[PET-MAD-S 1.6 (machine-learned potential)] LaCuP [I41md] (remark: without LO-TO splitting): highest-frequency Γ mode without LO–TO splitting = 284 cm-1
[GGA-PBEsol] C1 Ta1 Zr1 [R3m], in the TiTaC lattice (remark: without LO-TO splitting): highest-frequency Γ mode without LO–TO splitting = 726 cm-1
[HSE06+D3] Br3 Te1 [Cm], pressurized to 1 GPa (remark: without LO-TO splitting): highest-frequency Γ mode without LO–TO splitting = 239 cm-1
[PET-MAD-S 1.6 (machine-learned potential)] Ag1 Ca1 H4 Rb1 [I4mm] (remark: without LO-TO splitting): highest-frequency Γ mode without LO–TO splitting = 1498 cm-1
[GGA-PBEsol] Ag1 Ca4 [I4/m] (remark: without LO-TO splitting): highest-frequency Γ mode without LO–TO splitting = 170 cm-1
[MACE-MPA-0 (machine-learned potential)] Cu3 Nb1 Ti2 [P-6m2] (remark: without LO-TO splitting): highest-frequency Γ mode without LO–TO splitting = 217 cm-1
[GGA-PBEsol] Al1 Cu1 Pt2 [Fm-3m] (remark: without LO-TO splitting): highest-frequency Γ mode without LO–TO splitting = 282 cm-1
[r²SCAN] In1 N1 Sc2 [R-3m] (remark: without LO-TO splitting): highest-frequency Γ mode without LO–TO splitting = 457 cm-1
[GGA-PBEsol] Ge6 Sc1 Zr2 [P6/mmm] (remark: without LO-TO splitting): highest-frequency Γ mode without LO–TO splitting = 246 cm-1
[CHGNet 0.3.0+D3(BJ) (machine-learned potential)] F [P63/m], at 4 GPa (remark: doubtful: it relaxed to a cell whose proportions differ from the given one's by over 8%; without LO-TO splitting): highest-frequency Γ mode without LO–TO splitting = 1027 cm-1
[HSE] Cs4 Pb1 Sb4 Sn3 [P3m1], (10-10) in-plane biaxial strain of -2.4%, no out-of-plane cell relaxation (remark: without LO-TO splitting): highest-frequency Γ mode without LO–TO splitting = 171 cm-1
[r²SCAN] Si1 Sn9 [R3m] (remark: without LO-TO splitting): highest-frequency Γ mode without LO–TO splitting = 324 cm-1
[HSE] F6 Fe1 Sc1 [R-3], in the FeAuF6 lattice (remark: without LO-TO splitting): highest-frequency Γ mode without LO–TO splitting = 649 cm-1
[r²SCAN] SrAl2Se4 [I422] (remark: without LO-TO splitting): highest-frequency Γ mode without LO–TO splitting = 428 cm-1
[r²SCAN] As1 Ge1 Rh2 Y1 [I4mm] (remark: without LO-TO splitting): highest-frequency Γ mode without LO–TO splitting = 275 cm-1
[MACE-MPA-0 (machine-learned potential)] Al2 As4 B1 In1 [R3m] (remark: without LO-TO splitting): highest-frequency Γ mode without LO–TO splitting = 451 cm-1
[HISS+SOC] Cl6 Na2 Pb1 [P-3m1] (remark: without LO-TO splitting): highest-frequency Γ mode without LO–TO splitting = 302 cm-1
[HSE] As2 Ga3 In1 N2 [P3m1] (remark: without LO-TO splitting): highest-frequency Γ mode without LO–TO splitting = 630 cm-1
[GGA-PBEsol] Ag1 In1 Mg1 [F-43m] (remark: without LO-TO splitting): highest-frequency Γ mode without LO–TO splitting = 198 cm-1
[r²SCAN] Ba1 Cu1 Sc1 Se3 [Cmcm] (remark: without LO-TO splitting): highest-frequency Γ mode without LO–TO splitting = 248 cm-1
[HSE] Rh1 Ru1 [Pm-3m], in the RhAl lattice (remark: without LO-TO splitting): highest-frequency Γ mode without LO–TO splitting = 184 cm-1
[r²SCAN] Al2 As1 In2 N3 [Cmm2], pressurized to 3 GPa (remark: without LO-TO splitting): highest-frequency Γ mode without LO–TO splitting = 636 cm-1
[PET-OMat-S (machine-learned potential)] Ni2 Sc3 Zn1 [P4/mmm] (remark: without LO-TO splitting): highest-frequency Γ mode without LO–TO splitting = 255 cm-1
[vdW-DF-C09] BaSrCdMoO6 [F-43m] (remark: without LO-TO splitting): highest-frequency Γ mode without LO–TO splitting = 838 cm-1
[GGA-PBEsol] Ag1 Au1 Ba2 O4 [C2/m], applied [100]–[001] shear of +1.12% (remark: without LO-TO splitting): highest-frequency Γ mode without LO–TO splitting = 558 cm-1
[GGA-PBEsol] Ga2Al3Sb5 [Imm2] (remark: without LO-TO splitting): highest-frequency Γ mode without LO–TO splitting = 317 cm-1
[r²SCAN] Ba1 La1 Nb1 O6 Zn1 [P1] (remark: without LO-TO splitting): highest-frequency Γ mode without LO–TO splitting = 752 cm-1
[GGA-PBEsol] Au4 Mg3 Zr1 [Im-3m] (remark: without LO-TO splitting): highest-frequency Γ mode without LO–TO splitting = 249 cm-1
[BLYP] H6 Mg2 Ru1 [Fm-3m] (remark: without LO-TO splitting): highest-frequency Γ mode without LO–TO splitting = 1984 cm-1
[r²SCAN] In8 P5 Sb3 [Pm] (remark: without LO-TO splitting): highest-frequency Γ mode without LO–TO splitting = 322 cm-1
[PET-OMat-S (machine-learned potential)] In1 Sb1 Sn1 [F-43m] (remark: without LO-TO splitting): highest-frequency Γ mode without LO–TO splitting = 89 cm-1
[PET-MAD-S 1.6 (machine-learned potential)] Hf1 In2 Ti3 [P4/mmm] (remark: without LO-TO splitting): highest-frequency Γ mode without LO–TO splitting = 212 cm-1